First-principles data

A dilute solid solution of osmium in niobium subcarbide (P-3m1, #164) was studied in r²SCAN, where its enthalpy of solution of Os substituting for Nb equals 1.08 eV, its solution energy of Os on the Nb site at saturation equals 1.56 eV, its relaxation volume of Os on the Nb site equals -4.8 Å^3 and its binding energy between a vacancy and substitutional osmium on the niobium site equals 0.77 eV.